## LaNiN (P4_2/mmc, No. 131)
r2SCAN results
mean Bader basin volume (La): 20.3 Å³
mean Bader basin volume (Ni): 17.0 Å³
mean Bader basin volume (N): 12.1 Å³